At the r2SCAN level, the (107) surface of FeCo3Ni3 (I4mm) shows a specific surface energy of 2.29 J/m^2. At the r2SCAN level, a (001) slab of Sr2NdRuO6 (Pc, #7) (remark: may be polar) shows a specific surface energy of 1.12 J/m^2. According to r2SCAN, a (101) slab of CuGaSeS (I212121, #24) has a specific surface energy of 0.51 J/m^2. At the r2SCAN level, the (001) surface of La2MgO4 (Cmce) shows a specific surface energy of 1.11 J/m^2. At the r2SCAN level, a (011) slab of Ti3SbN (Imma, #74) shows a specific surface energy of 1.59 J/m^2. At the r2SCAN level, a (103) slab of LaZnSbO (P4/nmm, #129) (remark: may be polar) shows a specific surface energy of 0.72 J/m^2. At the r2SCAN level, a (100) slab of half-Heusler ZrPdSn shows a specific surface energy of 1.69 J/m^2. At the r2SCAN level, a (201) slab of Mn3Ga4 (C2/m, #12) shows a specific surface energy of 1.21 J/m^2. According to r2SCAN+rVV10, a (230) slab of Ag2CdGeS4 (Pmn21, #31) (remark: perhaps lowered by a distortion) has a specific surface energy of 0.43 J/m^2. According to r2SCAN, a (150) slab of HfTiZnN (Cmcm, #63) has a specific surface energy of 1.59 J/m^2. According to r2SCAN, a (10-12) slab of Ta4GaC3 (P63/mmc, #194) has a specific surface energy of 2.39 J/m^2. According to r2SCAN+rVV10, a (101) slab of AgCuZnGeTe4 (I-4, #82) (remark: may be polar) has a specific surface energy of 0.52 J/m^2. According to r2SCAN, a (0001) slab of Al3BC3 (P63/mmc, #194) (remark: may be polar) has a specific surface energy of 2.13 J/m^2. According to PBEsol, a (011) slab of Ti4Cr2Ge5 (Ibam, #72) (spin-restricted) has a specific surface energy of 1.95 J/m^2. At the r2SCAN level, a (110) slab of Fe7Co (Im-3m, #229) shows a specific surface energy of 2.56 J/m^2. At the r2SCAN level, a (210) slab of Ta4NiGa (P4/nbm, #125) (spin-restricted) shows a specific surface energy of 2.86 J/m^2.